Calculations on CoAl4 (Imma) with r2SCAN, from the Fermi surface yield an average Drude plasma frequency of 4.31 eV.
Calculations on interstitial H in Ni13Pt2 (P-1) with r2SCAN meta-GGA yield a H binding energy (one added atom) of 0.02 eV, a partial atomic volume of a single added H atom of 1.8 Å3, a Δμ_tot of the cell upon incorporation of a single H atom of -0.29 μB and a total moment difference M_tot(host) − M_tot(host + one H atom) of 0.29 μB.